Ag1 Ba1 Si1(112̄0) surface in P6₃/mmc, t_film = 10.9 Å | PET-OMAD-S (machine-learned potential) | surface energy σ 0.75 J m-2
Ca1 O2 Zn1(001) surface in Pnma, t_film = 10.7 Å | r²SCAN+D3(BJ)-ATM | surface energy σ 1.56 J m-2
ordered Zr₀.₅Ti₀.₅Si₂(100) surface in Pmma, t_film = 3.6 Å | r2SCAN meta-GGA | surface energy σ 1.64 J m-2
C2 N1 Nb1 Ti2(110) surface in I4mm, t_film = 13.0 Å | vdW-DF3-opt2 (remark: doubtful: it includes the strain energy of another functional's geometry) | surface energy σ 1.78 J m-2
Ag2 Ga1 Sr2(010) surface in C2/c, t_film = 12.1 Å | PET-OMAD-S (machine-learned potential) | surface energy σ 0.60 J m-2
La1 P2 Pt2 Sr1(112̄0) surface in P3̄m1, t_film = 6.2 Å | r2SCAN meta-GGA | surface energy σ 1.22 J m-2
Mo1 Sb1 Ti2(110) surface in P4/mmm, t_film = 12.0 Å | r²SCAN+SOC | surface energy σ 1.34 J m-2
ordered Mg₀.₂Cd₀.₈S(112̄0) surface in R3m, t_film = 6.2 Å | HSE06 hybrid DFT | surface energy σ 0.47 J m-2
Ru1 Ta5(110) surface in P4/mmm, t_film = 9.1 Å | r²SCAN+SOC (remark: doubtful: it includes the strain energy of another functional's geometry) | surface energy σ 2.78 J m-2
Ge1 Pt1 Sc1(001) surface in Pnma, t_film = 11.1 Å | HSE03 (remark: doubtful: it includes the strain energy of another functional's geometry) | surface energy σ 1.84 J m-2
Cs1 Ga1 H4(100) surface in Pnma, t_film = 4.9 Å | vdW-DF-cx (remark: doubtful: it includes the strain energy of another functional's geometry) | surface energy σ 0.19 J m-2
Ir1 Pt3 Sb8(0001) surface in R3̄, t_film = 11.2 Å | r²SCAN+rVV10+SOC (remark: doubtful: it includes the strain energy of another functional's geometry) | surface energy σ 1.34 J m-2
In2 O5 Sr2(100) surface in C2/m, t_film = 4.8 Å | r2SCAN meta-GGA | surface energy σ 0.66 J m-2
Ta4Pd in Fmmm, (010) surface, 4.5 Å film | EAM (force field) | surface energy σ 1.82 J m-2
Ag2 Cu3 Pt1(112̄0) surface in R3m, t_film = 8.1 Å | r2SCAN meta-GGA | surface energy σ 1.43 J m-2
Ir1 Rh1 Si1 Zn1(110) surface in F4̄3m, t_film = 6.3 Å | DFT (PBEsol) | surface energy σ 1.57 J m-2
NiBiTe in P3m1, (11-20) surface, 4.0 Å film | DFT-LDA (remark: doubtful: it includes the strain energy of another functional's geometry) | surface energy σ 0.65 J m-2
Fe1 La1 Si2(112̄0) surface in R3̄m, t_film = 5.9 Å | MACE-MPA-0 (machine-learned potential) | surface energy σ 1.27 J m-2
Ga1 Sc3 Zn2(110) surface in P4/mmm, t_film = 4.7 Å | vdW-DF3-opt1 (remark: doubtful: it includes the strain energy of another functional's geometry) | surface energy σ 1.50 J m-2
Sb1 U1(110) surface in Pm3̄m, t_film = 7.8 Å | DFT (PBEsol) | surface energy σ 1.00 J m-2
As1 Bi1 Sr1(001) surface in Cmcm, t_film = 4.3 Å | optB88-vdW (remark: doubtful: it includes the strain energy of another functional's geometry) | surface energy σ 0.52 J m-2
Rh3 Ru1(311) surface in Pm3̄m, t_film = 9.1 Å | HSE06 hybrid DFT (remark: doubtful: it includes the strain energy of another functional's geometry) | surface energy σ 2.83 J m-2
Au1 Mg1 Sr1(001) surface in Pnma, t_film = 13.4 Å | SevenNet-0 (machine-learned potential) | surface energy σ 0.41 J m-2
Hf2 N6 Sc3 Zr1(010) surface in C2/m, t_film = 4.8 Å | HSEsol (remark: doubtful: it includes the strain energy of another functional's geometry) | surface energy σ 3.50 J m-2